DFT results

## TiPdAs (space group P-62m)
r2SCAN results
formation energy: -0.79 eV per atom

## Li5Ti4Ni5Al6 (space group R3m)
PBE results
formation energy: -0.45 eV per atom

## USbS (space group P4/nmm)
PBEsol results
formation energy: -0.87 eV per atom

## NaBaGa2Sn2 (space group P63/mmc), NSP calculation
r2SCAN results
formation energy: -0.42 eV per atom

## Cs2CuFeF6 (space group Fm-3m)
r2SCAN+U results
formation energy: -2.53 eV per atom

## chalcopyrite silver aluminum disulfide (space group I-42d)
r2SCAN results
formation energy: -0.91 eV per atom

## LiIn2AlF6 (space group Fm-3m)
r2SCAN results
formation energy: -2.85 eV per atom

## Ir2HfSi (space group P63/mmc)
r2SCAN results
formation energy: -0.92 eV per atom

## NaMgSb (space group P4/nmm)
HSEsol results
formation energy: -0.62 eV per atom

## NaAs (space group P212121)
r2SCAN results
formation energy: -0.51 eV per atom
observed: formation enthalpy -96.2 kJ/mol (single crystal, 298.15 K)

## cesium trichlorocuprate(II) (space group P21/c)
r2SCAN+rVV10 results
formation energy: -1.44 eV per atom

## stannous bromide (space group C2221)
r2SCAN+rVV10 results
formation energy: -0.79 eV per atom
observed: SnBr2 (Pnma): formation enthalpy -63.6 kcal/mol, or -0.919 eV/atom (single crystal, 298 K)

## MnPtCl6 (space group Fm-3m)
r2SCAN results
formation energy: -0.76 eV per atom

## ordered PbTe0.5Se0.5 (space group Pm)
r2SCAN+rVV10 results
formation energy: -0.55 eV per atom

## orthorhombic silicon diphosphide (space group Pbam)
r2SCAN+rVV10 results
formation energy: -0.15 eV per atom

## UTaO5 (space group Pma2)
r2SCAN results
formation energy: -3.31 eV per atom